Simulation summary

Crystal & Symmetry & Theory & Result & experiment \\
\hline
rhombohedral AgIn$_5$S$_8$ & R$\bar{3}$m & r2SCAN+rVV10 & density 4.89 g/cm³; energy above competing phases 44 meV/atom; cohesive energy 3.62 eV/atom & Ag0.5In2.5S4 (alloy, spinel, Fd-3m): density = 4.92 g/cm³ (X-ray density) \\
orthorhombic ORuZr$_3$ & Cmcm & r2SCAN & density 7.73 g/cm³; energy above competing phases 50 meV/atom; cohesive energy 6.66 eV/atom; states at Fermi level 0.49 per eV per atom & - \\
monoclinic GeLi$_2$MgO$_4$ & Pc & r2SCAN & density 3.35 g/cm³; energy above competing phases -15 meV/atom; cohesive energy 4.87 eV/atom & - \\
hexagonal GeHTi$_2$ & P6$_3$/mmc & r2SCAN & density 5.57 g/cm³; energy above competing phases 295 meV/atom; cohesive energy 4.29 eV/atom; states at Fermi level 0.50 per eV per atom & - \\
TbPdCu4 & F-43m & r2SCAN & density 10.04 g/cm³; energy above competing phases -19 meV/atom; states at Fermi level 0.62 per eV per atom & - \\
CaV2O6 & C2/m & r2SCAN+U & density 3.10 g/cm³; energy above competing phases -11 meV/atom & - \\
TcAl2 & Fddd & r2SCAN & density 5.87 g/cm³; energy above competing phases 47 meV/atom; cohesive energy 4.96 eV/atom; states at Fermi level 0.55 per eV per atom & - \\
stannite CdCu$_2$SiTe$_4$ & - & r2SCAN & density 5.77 g/cm³; energy above competing phases 10 meV/atom; cohesive energy 3.06 eV/atom & density = 5.8811 g/cm³ (tetragonal, calculated from X-ray cell) \\